Simulation summary

HSE06 on r²SCAN+rVV10 geometries gives antipolar orthorhombic (Pbca) HfO2 with Sc on 6.25% of the cation sites and compensating vacancies on 1.56% of the O sites (clamped to the polar phase's (111) plane at +1% biaxial strain, in its own lowest orientation, one quasi-random Hf30Sc2O63 cell) (remark: not checked against measurements) a highest filled level relative to the polar Pca21 film's (aligned at the anions) of -0.10 eV and a lowest empty level relative to the polar Pca21 film's (aligned at the anions) of -0.10 eV.